DFT results

We ran r2SCAN on interstitial Be in Mn4Si7 (space group P-4c2) and found that its change in cell volume induced by one extra beryllium atom is 8.3 Å³ and its difference in total cell magnetic moment (with minus without one interstitial Be atom) is 0.18 μB.